Calculated properties

SnGeO4 (P-421m) by HSEsol => calculated band gap Eg 2.72 eV
monoclinic TiWO4 (P2/c) by DFT-PBE => unit-cell parameter a 4.741 angstrom, lattice constant b 5.644 angstrom, unit-cell parameter c 4.894 angstrom, crystallographic density Dx 7.509 g cm⁻³, mean nearest-neighbour distance 1.946 angstrom, β angle of the conventional unit cell 93.03 °
hexagonal Ga2B2N3As (P-6m2) by DFT-r2SCAN => calculated smallest valence-to-conduction band gap at the same k-point 0.891 eV
trigonal TiSiO4 (P-3m1) by DFT-HSE06 => calculated smallest valence-to-conduction band gap at the same k-point 4.798 eV
MoReSe4, sheet, on the lattice of MoReS4 by DFT (LDA) => workfunction 4.42 eV
rhombohedral ordered AlP0.5As0.5 (R3m), +3.6% (0001) biaxial strain by GFN1-xTB (tight binding) => average volume per atom 22.6 Å³/atom
tetragonal TaHf (P4/mmm) by DFT (LDA) => density of states within about 0.2 eV of the Fermi energy 1.410 states/eV per atom
rhombohedral ordered Sn0.3Ge0.7 (R3m), +0.75% (0001) biaxial strain by PET-OMat-S (machine-learned potential) => strain energy 0.944 meV atom⁻¹, average in-plane stress (σxx + σyy)/2 (tensile > 0) 0.716 GPa